We ran r²SCAN on RbC₈ in #70 and found that its distance from rubidium to the furthest atom in its first coordination sphere is 3.186 Å.